DFT results

harmonic transition-state theory on RPBE//rev-vdW-DF2 run on surface reaction chain-C6(ads) → CCCCC(ads) + C(ads) on Mo(321), chain-C6: a chain of bare carbon atoms finished: log10(k1/s⁻¹), forward step, T = 200 °C = 1.0, log10(k1/s⁻¹), forward step, T = 300 °C = 3.1, log10(k1/s⁻¹), forward step, T = 400 °C = 4.5, base-10 logarithm of the per-site reverse rate constant in s⁻¹ at 300 °C and unit coverages = 0.4
LAK run on F_O in the W(110)/a-Al2O3/W(110) stack, 1.9 Å from the electrode's outer plane at interface 1, at a site bonded to 1 Al + 3 W, 8.8×10¹³ per cm² (remark: one site in one model; only its sign was checked against measurements) finished: change in electron barrier height, ΔΦB,n (positive = higher EWF) = -0.14 eV
HSE06 on r²SCAN+rVV10 geometries run on polar orthorhombic (space group No. 29) HfO2 co-substituted with Y (6.25% of cation sites) and Ce (3.12% of cation sites) plus compensating O-site vacancies (1.56% of O sites), stress-free, one quasi-random Hf29Y2CeO63 cell, lowest unconstrained path found for polarization reversal in 32 formula units (remark: not checked against measurements; the saddle is unconfirmed; may be too low) finished: ferroelectric switching barrier = 46.2 meV per formula unit
r²SCAN ΔSCF on HSE06 geometries run on amorphous HfO2 on amorphous SiO2, O atom (bonded to 3 Hf at 2.05 to 2.29 Å; 2.8 Å from the defect's centre; 1.7 Å into the amorphous HfO2 from the interface) at Ti on Hf's site (charge -3; spin moment 1 μB; at the interface) in a stack (remark: atoms' shifts narrowly missed their lab check; one small model of the interface; the mean of any spin-split line; includes a wider rearrangement of the stack; atoms move off their sites) finished: core-level shift (CLS) of O 1s from its mean binding energy inside the pristine (defect-free) amorphous HfO2 = -1.02 eV
HSE06 ΔSCF on r²SCAN+rVV10 geometries run on amorphous Al2O3 with 7.2 OH per nm², Si atom (bonded to N and 3 C) of intact adsorbed trimethyl(pyrrolidino)silane, coverage 0.90 per nm² (remark: its lab check passed, but had no case like this; one small patch, and a learned potential made the glass; the surface is metastable, as it has a lower form; a bond of the surface opens) finished: BE(Si 2p3/2) relative to E_vac of the surface prior to adsorption (single-line experimental calibration) = 106.49 eV
transition-state theory on r²SCAN+rVV10 run on bare Cu(111), reaction Hf(NMe2)4 → C8H23HfN4* + H* (by C-H scission; Hf(NMe2)4 = tetrakis(dimethylamido)hafnium) at a full inhibitor layer of ethanethiol (bound by EtSH → C2H5S* + ½ H2; 6.1 per nm²), less one molecule per cell,, 1.48 nm² cell, gas at 10 Pa (remark: not checked against measurements; a product has no bond to the surface, and might desorb; an unconfirmed saddle; with estimated vibrations) finished: log10 of the backward rate constant (s⁻¹) at 250 °C = 9.5
LAK on r²SCAN geometries run on amorphous GaZnO_x (Ga/Zn = 1/2), Zn atom (neighbours O at 1.86, 1.96 and 2.13 Å; nearest metal Zn at 2.51 Å; 2.03 Å from the defect) with the most spin in its sphere at an O vacancy (charge +1; the missing O was bonded to 1 Ga and 3 Zn; nearest metals Zn at 2.0 Å, Zn at 2.1 Å, Zn at 2.3 Å, Zn at 3.0 Å and Ga at 3.0 Å) (remark: not checked against measurements; a learned potential made the glass; the isotropic part lacks core polarization; this form is never the stable one in HSE06) finished: isotropic ⁶⁷Zn hyperfine coupling constant = 280 MHz, smallest-magnitude principal value of the ⁶⁷Zn hyperfine tensor = 267 MHz, ⁶⁷Zn hyperfine principal value (intermediate in magnitude) = 270 MHz, largest-magnitude principal component of the zinc-67 hyperfine interaction = 303 MHz
r²SCAN+rVV10 run on tetragonal (P42/nmc) Hf0.5Zr0.5O2 with Sr on 3.12% of the cation sites and compensating vacancies on 1.56% of the O sites, clamped to the polar phase's (111) plane at -1% biaxial strain, in its own lowest orientation, one quasi-random Zr16Hf15SrO63 cell (remark: not checked against measurements; the tetragonal cell is distorted, and is tetragonal only on average) finished: average ion-clamped dielectric constant ε∞ = 4.86
LAK ΔSCF on r²SCAN geometries run on amorphous InGaO_x (In/Ga = 1/1), O atom (neighbours Ga at 1.89 Å (which has 5 O), Ga at 1.92 Å (4 O), In at 2.26 Å (6 O), In at 2.26 Å (5 O)), defect-free, quenched sample 4 (remark: not checked against measurements; a learned potential made the glass) finished: O 1s core-level binding energy shift relative to the O average in the defect-free film = 0.81 eV
RPBE//r²SCAN+rVV10 run on OH-covered a-InGaZnO4 with 6.9 OH nm⁻², reaction O-H* + O-Sn(NMe2)3* → (O)2Sn(NMe2)2* + HNMe2 (later ligand exchange; following O-H* + Sn(NMe2)4 → O-Sn(NMe2)3* + HNMe2; the grafted Sn is bonded to two O of the surface), 1.16 nm² cell (remark: not checked against measurements; one patch of a glass that a learned potential made; other bonds change too) finished: reaction energy with products at infinite separation = 1.06 eV, ΔEr to the adsorbed product state, prior to desorption = 0.39 eV, energy of desorption of the gaseous product = 0.68 eV
HSE06-D3(BJ)//r²SCAN+rVV10 run on Cl-terminated (-111) surface of monoclinic HfO2 with 9.2 Cl atoms per nm², reaction Hf* + 4 Cl* + NH3(g) → Hf vacancy + HfCl4(NH3)(g) at a top Hf atom (originally bonded to 4 O and 3 Cl), 1.31 nm² cell (remark: not checked against measurements; includes the strain of a crowded layer; may include a rearrangement of the surface) finished: energy of the overall reaction per atom removed = 0.85 eV
rev-vdW-DF2 run on Gd(C5H5)3(s), molecules joined by long bonds, space group P21/c, 8 formula units per primitive cell, hypothetical packing copied from the Ho analogue (remark: this method missed its lab check on differences between like compounds; this functional's sublimation energies depend on the pseudopotentials) finished: static sublimation energy without vibrational contributions = 139.7 kJ mol⁻¹, ΔH_sub(298 K) estimated as ΔE_static − 2RT = 134.8 kJ mol⁻¹, intermolecular cohesive energy (molecules fixed in their crystal conformation) = 164.2 kJ mol⁻¹, molecular relaxation energy (gas-phase minimum minus isolated molecule at its crystal geometry) = -24.4 kJ mol⁻¹
r²SCAN+rVV10 run on amorphous phase of SiO2, one HCl molecule, at one cell's lowest site, centred 3.21 Å from the nearest atom of the undisturbed glass, closest contact H to O 2.01 Å, at rest (remark: a learned potential made the glass) finished: highest harmonic frequency from the guest-only partial Hessian = 2760 cm-1, 2nd largest harmonic wavenumber of the guest species with the host immobilized = 410 cm-1, 3rd highest harmonic eigenfrequency of the guest with the glass immobilised = 330 cm-1, 4th highest harmonic frequency from the guest-only partial Hessian = 90 cm-1, 5th highest harmonic frequency from the guest-only partial Hessian = 80 cm-1, 6th highest harmonic frequency from the guest-only partial Hessian = 50 cm-1
rev-vdW-DF2 run on cyclo[CH2CH2CHCHCH2CHCHCH] adsorbed on Rh(111) (remark: this method missed its lab check) finished: formation energy referenced to gas-phase CH4 and H2 = 6.02 eV
LAK on r²SCAN geometries run on In-Ga-Zn oxide (amorphous, 5:1:3 metal atomic ratio), O atom (bonded to 3 In and 1 Zn; 3.24 Å from the defect) at an O vacancy holding one H (charge +1; as H on metal; the missing O was bonded to 3 In and 1 Zn; nearest metals Zn at 1.6 Å, In at 2.1 Å, In at 2.6 Å, Zn at 3.0 Å and In at 3.0 Å) (remark: such values missed their lab check; a learned potential made the glass) finished: electric quadrupole coupling constant C_Q of the O-17 nucleus = -2.42 MHz
ωB97X-D3(BJ) run on gaseous Ga(O2CH)2⁺, singlet, cation of: bis(formato)gallium finished: centre-to-ligand Ga–O distance = 1.916 Å, smallest angle between two Ga–O bonds at the same Ga atom = 69 degrees, maximum bond angle θ(O-Ga-O) = 133 degrees
r²SCAN+rVV10 run on OH/H2O-terminated AlN(0001) (3:1 ratio, all surface Al atoms capped), band of the O-H stretch of hydrogen-bonded OH2 bonded to Al (the 3rd highest in wavenumber of 6 such; one mode per cell), 1.0 nm² cell (remark: the slab has an unscreened polarization field; noisy force constants) finished: ν̃_harm = 2970 cm-1, harmonic band position after H → D exchange = 2168 cm-1
transition-state theory on ωB97M-V//r²SCAN+rVV10 run on amorphous Ta2O5 with 4.7 OH per nm², reaction O-H* + Mo(NtBu)2(NMe2)2 → O-Mo(NtBu)(NHtBu)(NMe2)2* (Mo(NtBu)2(NMe2)2 = bis(tert-butylimido)bis(dimethylamido)molybdenum), 1.27 nm² cell, gas at 10 Pa (remark: r2SCAN+rVV10 missed its lab check on sticking probabilities; a lower, reacted state exists; crowded by its periodic images; one patch of a glass that a learned potential made; the product can fall back, so it assumes a further step that takes 1 s; the slab has a lower form; with estimated vibrations) finished: log10 of the net rate per site in s⁻¹ at 150 °C, for this reaction in the absence of competing ones = -2.0, log10 of the net rate per site in s⁻¹ at 250 °C, for this reaction in the absence of competing ones = -1.7, log10 of the net rate per site in s⁻¹ at 350 °C, for this reaction in the absence of competing ones = -3.7, log10 of the net rate per site in s⁻¹ at 450 °C, for this reaction in the absence of competing ones = -5.6
rev-vdW-DF2 run on 4-atom molybdenum cluster supported on bare β-Si3N4(0001), unreacted with the surface (remark: the same calculation in r2SCAN+rVV10 missed its lab check; an atom lies within the surface; the surface is metastable, as it has a lower form; the flat form isn't level) finished: energy of the heaped or upright form less the flat-lying form = -0.83 eV
ωB97M-V//ωB97X-D3(BJ) run on gas-phase DI channel e⁻ + AsCl2(NCO) → 2e⁻ + AsCl(NCO)⁺ + Cl (remark: not checked against measurements) finished: reaction threshold energy from thermochemistry at 0 K = 11.49 eV
ωB97M-V/SMD//B3LYP-D4 run on aqueous-phase hydrolysis of the In-O linkage by water in the In(OH)2(H2O)-OIn(OH)2(H2O) cluster representing In2O3, 3 further explicit waters, in pure water, hydrolysis (remark: this method missed its lab check; includes the metal's uptake of water; the metal may hold too few waters; forms with a further bridge, which can be much lower, were left out) finished: G_rel of the reactant complex (RC) at 25 °C, with the infinitely separated reactants set to zero = -43.1 kJ mol⁻¹, Gibbs free energy of activation for In–O bond cleavage at 25 °C relative to the separated reactants = -1.4 kJ mol⁻¹, Gibbs free energy of the product complex relative to the separated reactants at 25 °C = -2.5 kJ mol⁻¹
ωB97M-V//ωB97X-D3(BJ) run on the gas-phase dissociation ZnEt2(thf) → ZnEt(thf) + C2H5, thf: tetrahydrofuran (remark: not checked against measurements) finished: energy required to break the bond at T = 0 K = 2.94 eV
r²SCAN run on WSi2 (I4/mmm), C11b structure, in uniaxial strain normal to (100), lateral lattice held finished: strain energy at 1.2% tensile strain = 2.7 meV atom⁻¹, strain energy at 3% tensile strain = 16.2 meV atom⁻¹, strain energy at 6% tensile strain = 60.8 meV atom⁻¹, strain energy at 9% tensile strain = 128.6 meV atom⁻¹, strain energy at 12% tensile strain = 215.1 meV atom⁻¹, strain energy at 15% tensile strain = 316.7 meV atom⁻¹
ωB97X-D3(BJ) run on gaseous FeI2(CO)3⁻, doublet, anion of: tricarbonyldiiodoiron finished: stockholder (Hirshfeld) charge on Fe = -0.10 e, Hirshfeld charge per I atom = -0.36 e, least positive Hirshfeld partial charge among the CO ligands = -0.10 e, max. signed Hirshfeld charge on one CO ligand = -0.04 e, net Hirshfeld spin population at the Fe site = 1.00, Hirshfeld spin population per I atom = 0.04